formula & space group & theory & remark & ΔE$_{mix}$ vs. P2/m SrSnBr$_{4}$ and P2/m SrPbBr$_{4}$ [meV per atom] \\
\hline
Sr$_{2}$SnPbBr$_{8}$ & C2/m & HSE06 & doubtful: it includes the strain energy of another functional's geometry & 0.076 \\